First-principles data

We ran r2SCAN+D3(BJ) on Hf2SnSe6 (space group P-3m1, no. 164) (+1.5% biaxial strain in the (0001) plane) and found that its E_strain is 5.016 meV per atom and its average in-plane normal stress (+ tensile, − compressive) is 2.037 GPa.
We ran GGA-PBEsol on Ba2Sb (space group I4/mmm, no. 139) (-1.5% uniaxial strain along [110], other dimensions held) and found that its E_strain is 1.346 meV per atom and its uniaxial tensile stress (negative in compression) is -0.713 GPa.
We ran GGA-PBEsol on Nb2Cr3Mo (space group R-3m, no. 166) (+1% biaxial strain in the (0001) plane) and found that its density of states within about 0.2 eV of the Fermi energy is 1.243 states/eV per atom, its E_strain is 2.432 meV per atom and its average in-plane normal stress (+ tensile, − compressive) is 2.574 GPa.
When LaZrSbO6 (space group P312) is calculated with GGA-PBEsol, the ε(0) is 19.2.